DFT results

Task: estimate the PBE result for In at the Sn position in Mg$_2$SnGeO$_6$ (R3) (1 in 4).
Answer: net spin moment of the cell 0.999 μB and largest spin moment on one atom 0.136 μB

Q: What does PBE give for the Li$_2$GaPTe(110) surface (P4/mmm) (5.1 Å film)?
A: The work function is 5.01 eV.